Cl at the asymmetric 82° grain boundary (-1 3 -2)/(-1 0 1) in C54 TiSi2 (lowest arrangement found, 4.97 solute atoms per nm², with a the shortest axis and c the longest) was studied in DFT (r2SCAN) (remark: not checked against measurements; the solute changed the boundary's structure; a lower structure may exist), where its mean energy of segregation per solute atom from its most stable position in bulk TiSi₂ (negative if exothermic) equals -3.76 eV.